DFT results

crystal & space group & theory & net magnetization [μB per atom] \\
\hline
La2MgO4 & P4/nmm & HSE06 hybrid DFT & 0.00 \\
Ca2NF & I41/amd & HSE06 hybrid DFT & 0.00 \\